We ran PET-OMat-S+D3(BJ) (machine-learned potential) on tetragonal Cd5SeTe4 (space group No. 82) (uniaxial strain ε = +4.5% along [110]) and found that its strain energy Es is 6.145 meV per atom and its uniaxial stress σ (positive in tension) is 1.363 GPa.